Computed values

aqueous [Ta(O2)2(OH)2(H2O)]⁻, pentagonal bipyramidal, singlet, ligand bound by 4 O; ligand, in any protonation state: peroxide
functional: ωB97M-V/SMD//B3LYP-D4 with 12 explicit outer waters
total intrinsic atomic orbital charge on the outer waters: -0.16 e

[Ge(C2H4NO2)(OH)5]²⁻ dissolved in water, octahedral, singlet, ligand bound by 1 amine N; ligand, in any protonation state: glycinate
functional: ωB97M-V/SMD//B3LYP-D4 with 12 explicit outer waters
total intrinsic atomic orbital charge on the outer waters: -0.79 e